Formula; Space group; System; Theory; Remark; Result
reaction Ta(Cp)* → Ta(cyclo[CCHCHCHCH])* + H* on Al-terminated Al3Ta(110); -; -; optB88-vdW//rev-vdW-DF2; this method puts whole depositions too far uphill; surface reaction energy ΔE, each adsorbate in its own cell 0.79 eV
electron-attachment-induced cleavage of vapor-phase CF3NF2 into neutral NF2CF2 and the atomic fluorine anion; -; parent molecule: pentafluoromethylamine; PBE0-D3(BJ)//ωB97X-D3(BJ); not checked against measurements; 0 K thermochemical threshold energy 1.99 eV
AlN(0001) with 0.75 ML NH2 + 0.25 ML NH3 on the surface Al atoms; -; reaction NH2* + Hacac → acac* + NH3 (Hacac = acetylacetone (enol)), 1.00 nm² surface unit cell, gas-phase pressure of 10 Pa; transition-state theory on optB88-vdW//r2SCAN+rVV10; "r2SCAN+rVV10 missed its lab check on sticking probabilities; an upper limit; from a constrained structure, not a true saddle; the polar slab has an unscreened field; with estimated vibrations"; log10 k_fwd (k_fwd in s⁻¹, adsorbed reactant) at 250 °C -25.6
Rh_2 cluster on H-terminated Si0.5Ge0.5(100)-(2×1) (one H per dimer atom); -; most stable isomer identified, with any surface reaction; PBEsol; "the same calculation in r2SCAN+rVV10 missed its lab check; an atom lies within the surface; it reacts with the surface, and a lower structure may well be missing"; "energy gain per atom on clustering of isolated adatoms (positive if clustering is favorable) -0.12 eV; formation energy per metal atom (reference: bulk metal) 0.85 eV; cohesive energy per atom of the adsorbed cluster, including its bonding to the surface, vs. free atoms (positive = bound) 5.83 eV"
Al(CH3)2F(ads) → Al(CH3)2(ads) + F(ads) on the Mo(111) surface; -; -; harmonic transition-state theory on r2SCAN+rVV10//rev-vdW-DF2; the same calculation in rev-vdW-DF2 missed its lab check on barriers; "log10 of the forward rate constant in s⁻¹ at 200 °C 3.9; log10 of the forward rate constant in s⁻¹ at 300 °C 5.5; log10 of the forward rate constant in s⁻¹ at 400 °C 6.6; log10 kb (s⁻¹ per site, unit coverages) at 300 °C 10.8; log10 of the reactive sticking probability at 300 °C 0.0"
clean Si(001)-2×1, with its top layer of As; -; reaction GaCH3(g) → GaCH3* (adsorption of a growth species), lateral cell size 2.36 nm²; r2SCAN+rVV10; a bond of the slab itself opens; change in the cell's outward dipole (with the molecule adsorbed, from the slab before adsorption) 0.23 e Å
gas-phase reaction CH3CH2NHCH3 → CH3NH2 + C2H4; -; -; transition-state theory on ωB97M-V//PBE0-D3(BJ) with Lindemann falloff; this method missed its lab check on main-group rates; log10 of the rate coefficient in s⁻¹ at 300 °C with N2 as bath gas at 100 Pa -12.1
C2H4 adsorbed on TiN(111), with a full layer of O in the places of the next N; -; coverage 1.08 per nm², intact; r2SCAN+rVV10; "not checked against measurements; an idealized termination"; adsorption energy (negative if bound) -0.22 eV
formation of RuH(C6H6)(CH3O) from Ru(C6H6) and CH3OH by gas-phase oxidative addition; -; -; transition-state theory with Eckart tunneling on ωB97M-V//ωB97X-D3(BJ) (ωB97X-V for some structures); "this method missed its lab check on rates; needs a change of spin, so may be far slower; may be far slower at low pressure"; "common logarithm of the limiting high-pressure second-order rate constant in cm³/(molecule·s) at 100 °C via the singlet pathway -15.7; common logarithm of the limiting high-pressure second-order rate constant in cm³/(molecule·s) at 200 °C via the singlet pathway -15.5; common logarithm of the limiting high-pressure second-order rate constant in cm³/(molecule·s) at 300 °C via the singlet pathway -15.4; common logarithm of the limiting high-pressure second-order rate constant in cm³/(molecule·s) at 400 °C via the singlet pathway -15.2"
La-doped wurtzite AlN with La on 33.3% of cation sites; -; (0001) monodomain film, in-plane biaxial strain -3%, a single quasi-random Al32La16N48 configuration; PBEsol; not checked against measurements; "31 component of the piezoelectric stress tensor e -0.98 C/m2; 15 component of the piezoelectric stress tensor e -0.92 C/m2; effective e31 of a clamped film -1.23 C/m2"
gas-phase dissociative electron attachment e⁻ + CrO2Me2 → Cr(O)Me2⁻ + O; -; -; ωB97M-V//ωB97X-D3(BJ); "not checked against measurements; unsure, as CCSD(T) disagrees; the double hybrid and the other functionals disagree"; 0 K thermochemical threshold energy 2.92 eV
dissociative electron attachment to gas-phase ReO2Br yielding ReOBr⁻ + O; -; -; PBE0-D3(BJ)//ωB97X-D3(BJ); not checked against measurements; 0 K thermochemical threshold energy 4.63 eV
antipolar orthorhombic Pbca Hf0.5Zr0.5O2 with a dysprosium cation fraction of 12.5% and a compensating oxygen-vacancy concentration of 3.12% of O sites; -; zero stress, one Hf14Zr14Dy4O62 special quasirandom structure (SQS); r2SCAN+rVV10; -; "average Bader charge per Dy atom 2.20 e; average Bader charge per Hf atom 2.72 e; average Bader charge per Zr atom 2.68 e; average Bader charge per O atom -1.36 e"
amorphous In-Ga-Zn oxide (In:Ga:Zn = 1:4:1); -; "O atom (bonded to 1 In, 1 Ga and 1 Zn; 3.06 Å from the defect) at an O vacancy (charge +2; the missing O was bonded to 3 Ga; nearest metals Ga at 2.0 Å, Ga at 2.1 Å, Ga at 2.2 Å, Ga at 2.9 Å and Ga at 3.5 Å)"; HSE06 on r2SCAN geometries; "such values missed their lab check; a learned potential made the glass; includes a lasting rearrangement of the glass"; ¹⁷O C_Q 4.73 MHz
gaseous Te(OH)(OEt); -; name: ethoxo(hydroxo)tellurium; ωB97M-V//ωB97X-D3(BJ); -; "Te 5p character of the orbital vacated on vertical ionization 88 %; O 2p character of the orbital vacated on vertical ionization 8 %; root-mean-square radius of the orbital emptied on vertical ionisation 1.6 Å"
InGaZnO4; P2/m; Co on Ga's site, Ga and Zn ordered in rows, charge 0, spin 2, about Cs symmetry, nucleus: O with 1 Ga at 1.88 Å, 2 Zn at 1.97 Å and 1 Co at 2.16 Å, 2.16 Å from the atom with the most spin; r2SCAN on HSE06 geometries; the sign means little, as η is near 1; e²qQ/h for ¹⁷O -2.27 MHz
Cu(111) (clean surface); -; "reaction Hf(NEtMe)4 → Hf(NEtMe)3* + NEtMe* (Hf(NEtMe)4 = tetrakis(ethylmethylamido)hafnium) at a full inhibitor layer of pyridine (bound by pyridine → C5H4N* + ½ H2; 4.7 per nm²), slab cell with a surface area of 1.48 nm²"; rev-vdW-DF2//r2SCAN+rVV10; "not checked against measurements; a surface atom is drawn up, over an unknown barrier; from a constrained structure, not a true saddle"; "transition-state energy referenced to the reactants at infinite separation 2.86 eV; activation barrier from the adsorbed state 3.50 eV; increase in TS energy caused by the inhibitor, relative to the uninhibited surface, each at its best site 3.73 eV"
Cl/Ir(111) at 0.25 ML coverage; -; -; PBEsol; the added element's arrangement is assumed; vacuum work function 4.87 eV
(CH3)2NNH2 adsorbed on Rh(111); -; -; r2SCAN+rVV10//rev-vdW-DF2; "the same calculation in rev-vdW-DF2 missed its lab check on binding energies; the slab's lower magnetic state isn't used"; "harmonic free energy of adsorption at 10 Pa and 200 °C -0.60 eV; harmonic free energy of adsorption at 10 Pa and 300 °C -0.33 eV; harmonic free energy of adsorption at 10 Pa and 400 °C -0.06 eV"
(101)-oriented α-cristobalite SiO2 with 4.9 × 10¹⁴ surface Si-CH3 groups/cm²; -; "surface C atom (bonded to 3 H, and to F of the adsorbate; 1.1 Å above the adsorbate-free surface's top heavy atom) beside reacted ClF3 (split into ClF (with no bond to the surface), CH3F (with CH3 from the slab, with no bond to the surface) and F (on Si)), θ = 0.61 nm⁻²"; r2SCAN+rVV10; other products may be lower; "C–H bond length 1.09 Å; surface–adsorbate C–F bond length 1.39 Å"
electron-attachment-induced cleavage of vapor-phase POCl into neutral PCl and the atomic oxygen anion; -; -; r2SCAN-D4//ωB97X-D3(BJ); not checked against measurements; 0 K thermochemical threshold energy 4.93 eV
gas-phase ion-pair formation e⁻ + Mg(OMe)2 → Mg(OMe)⁺ + OCH3⁻ + e⁻; -; -; CCSD(T)//ωB97X-D3(BJ); not checked against measurements; 0 K thermochemical threshold energy 9.95 eV
CpH adsorbed on Si-terminated NbSi2(10-12); -; -; detailed balance with unit sticking on r2SCAN+rVV10//rev-vdW-DF2; the same calculation in rev-vdW-DF2 missed its lab check on binding energies; "lg(k_des/s⁻¹) at T = 200 °C 1.9; lg(k_des/s⁻¹) at T = 300 °C 4.7; lg(k_des/s⁻¹) at T = 400 °C 6.7"
surface obtained by adsorbing 10.1 HBr per nm² on the bare (111) face of bixbyite-structured In2O3; -; A = 1.78 nm² per surface cell; r2SCAN+rVV10; "a rebuilt layer, which a real surface needn't reach; from a provisional projection"; "average ICOHP of the H-O bonds for added H coordinated to 1 O -8.82 eV; ICOBI-derived mean bond order of H–O bonds formed by added H having 1 O in the first coordination shell 0.73"
boron nitride; F-43m; hydrogen interstitial, charge state +1, free-carrier scattering neglected; HSE06 (partly with r2SCAN force constants) + T-matrix and Boltzmann transport; "the same calculation in r2SCAN missed its lab check on dopants that give free carriers; the defect's scattering is probably a little low; from a small supercell, whose images affect the defect strongly; rough, as an atom is too loosely held to be harmonic"; "defect density required to reduce the lattice thermal conductivity by 10% at room temperature 7.1e+18 per cm³; defect density required to reduce the lattice thermal conductivity by 50% at room temperature 1.2e+20 per cm³"
LiTaO3; R3c; LiNbO3-type structure, in compression along [0001], other stresses relaxed; RPBE; past the first instability in r2SCAN; "compressive load per unit instantaneous area at 26% axial shortening 56.9 GPa; compressive load per unit instantaneous area at 28% axial shortening 60.7 GPa; compressive load per unit instantaneous area at 30% axial shortening 64.7 GPa"
alpha-Al2O3; R-3c; interstitial O, net spin 0 μB at charge 0 and 1 μB at charge -1; HSE06; "one charge is never the lowest (negative U); such values missed their lab check"; "ΔE_rel at q = 0, initial geometry q = -1 3.11 eV; Huang-Rhys parameter for charge state 0, from the relaxed geometry of charge state -1 48; accepting-mode phonon energy ħΩ for charge state 0, along the 0/-1 configuration coordinate 62 meV; accepting-mode phonon energy ħΩ for charge state -1, along the 0/-1 configuration coordinate 65 meV; emission FWHM at 0 K for hole capture in charge state -1 0.85 eV"
gas-phase EI fragmentation CH2F2 + e⁻ → [CH2F]⁺ + F + 2e⁻; -; -; B2GP-PLYP-D3(BJ)//ωB97X-D3(BJ); this method's mean absolute error is over its lab check's limit; 0 K thermochemical threshold energy 14.02 eV
amorphous oxide with a metal composition of In:Ga:Zn = 2:1:1; -; O atom (neighbours Ga at 1.82 Å (which has 4 O), Ga at 1.87 Å (6 O), In at 2.20 Å (6 O)), no defects, quench #4, broadening = 1 eV, energy calibrated to expt. ZnO peak; LAK with a full core hole on r2SCAN geometries; "not checked against measurements; a learned potential made the glass"; "O K-edge XAS peak cross-section (1st of 3 peaks) 1.03 Mb; O K-edge XAS peak cross-section (peak 2 of 3) 0.75 Mb; O K-edge XAS peak height (absolute cross section, 3rd of 3 peaks) 0.77 Mb"
gas-phase ion-pair formation e⁻ + SiH2(py) → SiH2⁻ + pyridine⁺ + e⁻; -; py: pyridine; ωB97M-V//ωB97X-D3(BJ); not checked against measurements; 0 K thermochemical threshold energy 9.38 eV
a-SiN:H ([H] = 20 at.%, cell composition Si44N62H26); -; one Kr atom, guest in the most stable position of one cell, its centre 3.13 Å from the nearest atom of the empty glass, nearest guest–host pair Kr–H at 3.13 Å; r2SCAN on r2SCAN+rVV10 geometries; "not checked against measurements; the glass is a bond-switching model"; solution energy (relative to the free gas, negative if bound) -0.12 eV
reaction Ti(CH3)2Cp2(g) + 3 Al(CH3)3(g) → Al3Ti(s) + 21/5 CpH(g) + 89/10 H2(g); -; -; ωB97M(2) with measured sublimation enthalpies and rev-vdW-DF2's formation energy of the solid; the same calculation in ωB97M-V missed its lab check; change in enthalpy on reaction, ΔH, at 298 K 5.97 eV